Computed values

| compound | case | method | remark | result |
|---|---|---|---|---|
| gas-phase reaction ScMe3 + NH3 → ScMe2(NH2) + CH4 | - | transition-state theory on ωB97M(2)//PBE0-D3(BJ) | not checked against measurements; the reactants first form a complex; the barrier from the reactants' complex may be much higher | log10 k_eff (s⁻¹) per molecule at 100 Pa co-reactant pressure and 400 °C 6.7 |
| gas-phase reaction Ir(Me-amd)(cod) + NH3 → Ir(NH2)(cod) + HMe-amd | Me-amd: N,N'-dimethylacetamidinato, cod: 1,5-cyclooctadiene | transition-state theory on CCSD(T)//PBE0-D3(BJ) | not checked against measurements; the saddle lies below the separated products; a species has a lower, rearranged form; the reactants first form a complex; the barrier from the reactants' complex may be much higher | log10 k_eff (s⁻¹) per molecule at 100 Pa co-reactant pressure and 200 °C -8.6; log10 k_eff (s⁻¹) per molecule at 100 Pa co-reactant pressure and 300 °C -5.5; log10 k_eff (s⁻¹) per molecule at 100 Pa co-reactant pressure and 400 °C -3.2 |